Crystal & Space group & System & Method & Remark & Result \\
\hline
Zr(SeO3)2 & R-3 & - & DFT-r2SCAN & - & high-frequency dielectric constant ε$_∞$ (r2SCAN) 3.39 \\
SnIn$_2$Cu$_2$S$_5$ & P1, #1 & - & r²SCAN+rVV10 & - & bulk elastic modulus 56 GPa \\
Ta$_2$GaFeCdCu$_3$O$_{12}$ & P$\bar{1}$, #2 & temperature: 300 & Boltzmann equation in PET-OMat, on a structure that the potential relaxed and DFT didn't & - & Tr(κ$_L$)/3 at 300 K (BTE, ML interatomic potential) 2.34 W/m·K; BTE-calculated κ$_{latt}$ in the direction of easiest heat flow at 300 K (ML interatomic potential) 2.60 W/m·K; κ$_L$ along the lowest-κ direction at 300 K (MLIP, BTE) 2.18 W/m·K; lattice thermal conductivity anisotropy ratio κ$_{max}$/κ$_{min}$ at 300 K (BTE, machine-learned potential) 1.19; direction-averaged LTC in the isotopically pure limit at 300 K (MLP-based phonon BTE) 2.35 W/m·K; mean frequency-normalised phonon linewidth at 300 K from MLIP-based Boltzmann transport 3.99 % \\
LaGaB$_2$O$_6$ & R$\bar{3}$, #148 & - & DFT-r2SCAN & - & V/N 11 A^3/atom \\
Al$_5$Mn$_6$Si$_6$ & I4mm, #107 & - & DFT-HSE06 & - & computed min. direct gap 0.98 eV \\
LaAu2Zn3 & P6/mmm & - & DFT-r2SCAN & - & magnetization M 0.0 μB per atom \\
GaNaSb$_4$ & F222, #22 & - & r²SCAN+rVV10 & - & computed electronic band gap 0.8 eV \\
ErLiSe$_2$ & R$\bar{3}$m, #166 & - & r²SCAN, of the electrons alone, at long wavelengths & - & birefringence Δn 0.227; refractive index (RI) 2.455 \\
CdBiO$_3$ & R3, #146 & - & DFT-HSE06 & - & computed min. direct gap 2.17 eV \\
TiCuRb$_3$S$_4$ & C222$_1$, #20 & - & DFT-HSE06 & - & computed electronic band gap 3.0 eV \\
TlF & Fm-3m & - & optB86b-vdW & - & magnetization M 0.0 μB per atom \\
TiSc$_2$B$_4$N & R$\bar{3}$m, #166 & spin-orbit: if heavy & phonons alone in r²SCAN, at 300 K & - & phonon-limited electrical resistivity at 300 K 14.45 μΩ cm; electron MFP at 300 K (r²SCAN, incl. SOC correction if any) 12.7 nm \\
PbTaS3 & Pnma & - & DFT-r2SCAN & - & bulk elastic modulus 36 GPa \\
Ba6V4SeS15 & Cc & - & DFT-r2SCAN & - & κ$_{lat}$ along the a axis at 300 K from the phonon Boltzmann equation in r2SCAN 0.29 W/m·K; κ$_{lat}$,b (300 K, BTE, r2SCAN) 0.31 W/m·K; lattice thermal conductivity κ$_L$ in the c direction at 300 K from the phonon BTE with the r2SCAN functional 0.31 W/m·K; thermal-conductivity-weighted median phonon mean free path at 300 K from r2SCAN BTE calculations 2.8 nm; isotopically pure average lattice thermal conductivity at 300 K (r2SCAN, BTE) 0.31 W/m·K; four-phonon contribution to the total scattering rate of heat-carrying phonons at 300 K (BTE, r2SCAN) 18.7 % \\
SrNaBr$_3$ & R3c, #161 & - & G0W0@r²SCAN (with r²SCAN's spin-orbit coupling added) & - & computed min. direct gap (G0W0, incl. SOC) 7.17 eV; computed E$_g$,dir − E$_g$ (G0W0+SOC) 0.00 eV \\
Mo$_6$ZrO$_{20}$ & P$\bar{1}$, #2 & - & DFT-r2SCAN & without LO-TO splitting & maximum zone-center phonon frequency (no LO-TO splitting) 1020 cm⁻¹ \\